First-principles data

[optB86b-vdW] gold (space group Im-3m): density of electronic states g(E) within roughly 0.2 eV on either side of the Fermi level = 0.287 states/eV per atom, mean magnitude of the group velocity on the Fermi surface = 13.93 10⁵ m/s, elastic modulus C11 = 152.7 GPa, elastic modulus C12 = 161.4 GPa, elastic modulus C44 = 64.89 GPa
[PBEsol+D3(BJ)] AgBiPCl (space group Pm), at 1.5 GPa: density of electronic states g(E) within roughly 0.2 eV on either side of the Fermi level = 0.213 states/eV per atom
[revTPSS] CoCu (space group P3m1): density of electronic states g(E) within roughly 0.2 eV on either side of the Fermi level = 0.493 states/eV per atom, mean magnitude of the group velocity on the Fermi surface = 5.097 10⁵ m/s, near-E_F spin polarization = -37.59 %, maximum local spin moment = 1.625 μB
[PBE] TaW2Mo (space group P2/m), uniaxial strain ε = +1% along [010]: density of electronic states g(E) within roughly 0.2 eV on either side of the Fermi level = 0.381 states/eV per atom, mean magnitude of the group velocity on the Fermi surface = 7.481 10⁵ m/s, strain energy per atom = 1.435 meV/atom, uniaxial stress σ (positive in tension) = 2.925 GPa
[optB88-vdW] Hf2CS MAX phase (space group P63/mmc): density of electronic states g(E) within roughly 0.2 eV on either side of the Fermi level = 0.168 states/eV per atom
[PBE] TiCo2Ta (space group P4/mmm) (remark: not the ground state): density of electronic states g(E) within roughly 0.2 eV on either side of the Fermi level = 1.156 states/eV per atom, mean magnitude of the group velocity on the Fermi surface = 2.765 10⁵ m/s, near-E_F spin polarization = 21.67 %, maximum local spin moment = 1.019 μB
[LDA] HfZrVSe6, freestanding sheet, strained +2% along both in-plane axes: density of electronic states g(E) within roughly 0.2 eV on either side of the Fermi level = 0.675 states/eV per atom, near-E_F spin polarization = 38.24 %, maximum local spin moment = 1.641 μB
[PBEsol] titanium(IV) telluride, freestanding sheet: density of electronic states g(E) within roughly 0.2 eV on either side of the Fermi level = 0.485 states/eV per atom
[PBEsol] Ir4Cd (space group R-3m), ε_biax = -1.5% in the (0001) plane: density of electronic states g(E) within roughly 0.2 eV on either side of the Fermi level = 0.889 states/eV per atom, strain energy per atom = 14.43 meV/atom, ⟨σ_∥⟩ (tension positive) = -10.63 GPa
[PBE] Mo7Co (space group Cmmm): density of electronic states g(E) within roughly 0.2 eV on either side of the Fermi level = 0.839 states/eV per atom, near-E_F spin polarization = -6.30 %, maximum local spin moment = 1.373 μB
[r2SCAN] NaScRu2O6 (space group I-42m): density of electronic states g(E) within roughly 0.2 eV on either side of the Fermi level = 0.536 states/eV per atom
[PBE] PtPdSi2 (space group P21/m), -1.2% uniaxial strain along [001]: density of electronic states g(E) within roughly 0.2 eV on either side of the Fermi level = 0.235 states/eV per atom
[r2SCAN+rVV10] Pb2NbSnO6 (space group P4/mmm): density of electronic states g(E) within roughly 0.2 eV on either side of the Fermi level = 0.361 states/eV per atom
[PBE] MoReS4, sheet: density of electronic states g(E) within roughly 0.2 eV on either side of the Fermi level = 0.554 states/eV per atom
[PBE] AgNiCu2Al4 (space group Pmmm), ε_biax = +1.5% in the (001) plane: density of electronic states g(E) within roughly 0.2 eV on either side of the Fermi level = 0.225 states/eV per atom, strain energy per atom = 2.602 meV/atom, ⟨σ_∥⟩ (tension positive) = 1.844 GPa
[WC] zirconium(III) nitride (space group P63/mmc), (0001) biaxial strain, ε_∥ = -1.5%, ε_⊥ = 0: density of electronic states g(E) within roughly 0.2 eV on either side of the Fermi level = 0.277 states/eV per atom
[PBE] Zn3Ge (space group I4/mmm): density of electronic states g(E) within roughly 0.2 eV on either side of the Fermi level = 0.343 states/eV per atom, mean magnitude of the group velocity on the Fermi surface = 12.44 10⁵ m/s
[WC] FePtNi (space group P3m1): density of electronic states g(E) within roughly 0.2 eV on either side of the Fermi level = 0.894 states/eV per atom, mean magnitude of the group velocity on the Fermi surface = 3.953 10⁵ m/s, near-E_F spin polarization = -57.76 %, maximum local spin moment = 2.832 μB
[RPBE] Ni3Cu3Sn2 (space group Pm), +1.5% uniaxial strain along [001]: density of electronic states g(E) within roughly 0.2 eV on either side of the Fermi level = 0.516 states/eV per atom
[LAK] ThZn2 (space group P6/mmm), +1.2% shear, axes [1-100] and [11-20]: density of electronic states g(E) within roughly 0.2 eV on either side of the Fermi level = 1.019 states/eV per atom
[PBEsol] ZrRu3C (space group Pm-3m): density of electronic states g(E) within roughly 0.2 eV on either side of the Fermi level = 0.292 states/eV per atom
[r2SCAN] PdNiSi2 (space group Pmc21), with the lattice vectors of CoNiSi2: density of electronic states g(E) within roughly 0.2 eV on either side of the Fermi level = 0.242 states/eV per atom
[r2SCAN] Sr2MoCrO6 (space group P4/mmm) (remark: not the ground state; doubtful): density of electronic states g(E) within roughly 0.2 eV on either side of the Fermi level = 0.283 states/eV per atom, near-E_F spin polarization = 9.08 %, maximum local spin moment = 2.499 μB
[PBE] MoCrB2 (space group I41md): density of electronic states g(E) within roughly 0.2 eV on either side of the Fermi level = 0.487 states/eV per atom